Computed values

Formula & Symmetry & Case & Method & Result \\
\hline
(001)-oriented orthorhombic TiCoSi surface & Pnma, orthorhombic & t$_{film}$ = 13.8 Å & LDA & average DOS within approximately ±0.2 eV of the Fermi level 1.089 states/eV per atom \\
(110)-oriented orthorhombic MoB$_{4}$ surface & Immm, orthorhombic & t$_{film}$ = 10.1 Å & r²SCAN & average DOS within approximately ±0.2 eV of the Fermi level 0.234 states/eV per atom \\
(100)-oriented orthorhombic NbW surface & Cmmm, orthorhombic & t$_{film}$ = 11.2 Å & GGA-PBE & average DOS within approximately ±0.2 eV of the Fermi level 1.171 states/eV per atom \\
(001)-oriented MnP-type PtSi surface & - & t$_{film}$ = 14.8 Å & LDA & average DOS within approximately ±0.2 eV of the Fermi level 0.358 states/eV per atom \\
WMoGe2Si2 & Amm2 & (010) surface, 9.3 Å film & PBE+rVV10L & average DOS within approximately ±0.2 eV of the Fermi level 0.506 states/eV per atom \\
ReCoB & - & (100) film, about 8 Å thick, with Pt for the outermost Co & GGA-PBE & average DOS within approximately ±0.2 eV of the Fermi level 0.684 states/eV per atom \\
(11-20)-oriented hexagonal TiNbN$_{2}$ surface & P-6m2, hexagonal & t$_{film}$ = 8.7 Å & GGA-PBEsol & average DOS within approximately ±0.2 eV of the Fermi level 0.661 states/eV per atom \\
(001)-oriented tetragonal PtPd$_{2}$ surface & I4/mmm, tetragonal & t$_{film}$ = 11.9 Å & GGA-PBEsol & average DOS within approximately ±0.2 eV of the Fermi level 2.112 states/eV per atom \\
(111)-oriented face-centered cubic Au surface & - & t$_{film}$ = 11.8 Å & r2SCAN+D3(BJ) & average DOS within approximately ±0.2 eV of the Fermi level 0.291 states/eV per atom \\
CaPd2As2 & I4/mmm & (100) surface, 4.3 Å film & r²SCAN & average DOS within approximately ±0.2 eV of the Fermi level 0.361 states/eV per atom \\
(010)-oriented orthorhombic FeNiB surface & Ima2, orthorhombic & t$_{film}$ = 7.5 Å & vdW-DF-cx & average DOS within approximately ±0.2 eV of the Fermi level 0.802 states/eV per atom; degree of spin polarisation around E$_{F}$ -51.07 %; maximum spin magnetic moment on a single atom 2.785 μB \\
(100)-oriented C54-TiSi$_{2}$ surface & - & t$_{film}$ = 3.6 Å & GGA-PBE & average DOS within approximately ±0.2 eV of the Fermi level 0.646 states/eV per atom \\